Calculated properties

formula & symmetry & method & net magnetic moment excluding 4f moments [μB per formula unit] \\
\hline
tetragonal Ni₃Nd₄O₈ & I4/mmm, #139 & r2SCAN+U & 0.00 \\
hexagonal Co₆DyGe₆ & P6/mmm, #191 & DFT-r2SCAN & 0.00 \\